1. monoclinic GeTeSe (space group P2<sub>1</sub>/c): r2SCAN+rVV10 ΔE<sub>f</sub> -0.1 eV per atom
2. Sc2NbO5 (space group P1): r2SCAN ΔE<sub>f</sub> -3.4 eV per atom
3. La2HfO4 (space group Cm): r2SCAN ΔE<sub>f</sub> -3.4 eV per atom
4. ScIn3Se6 (space group P3m1): r2SCAN+rVV10 ΔE<sub>f</sub> -1.0 eV per atom
5. monoclinic CdGaAsO (space group P2): r2SCAN+rVV10 ΔE<sub>f</sub> -0.9 eV per atom
6. triclinic SrTaSO<sub>7</sub> (space group P-1): r2SCAN ΔE<sub>f</sub> -2.5 eV per atom
7. trigonal ScAlNb<sub>2</sub>Te<sub>6</sub> (space group P-3m1): r2SCAN+rVV10 ΔE<sub>f</sub> -0.8 eV per atom
8. orthorhombic Be<sub>37</sub>Si<sub>5</sub>P<sub>26</sub> (space group C222): r2SCAN ΔE<sub>f</sub> -0.3 eV per atom
9. orthorhombic Cu<sub>3</sub>CrTe<sub>2</sub>S<sub>2</sub> (space group Cmm2): r2SCAN ΔE<sub>f</sub> -0.3 eV per atom
10. orthorhombic ScSi<sub>3</sub> (space group Pmma): r2SCAN ΔE<sub>f</sub> -0.4 eV per atom
11. monoclinic PtGeF<sub>8</sub> (space group C2/c), spin-unpolarized: r2SCAN+rVV10 ΔE<sub>f</sub> -2.0 eV per atom
12. monoclinic Ag<sub>3</sub>GaI<sub>4</sub> (space group P2<sub>1</sub>/m): r2SCAN+rVV10 ΔE<sub>f</sub> -0.2 eV per atom